Calculated properties

Crystal	Symmetry	Theory	Interband ε_2 at 3 eV	Interband ε_2 at 5 eV
Nb₂NiSeS₄	No. 63	r2SCAN+rVV10	6.6	10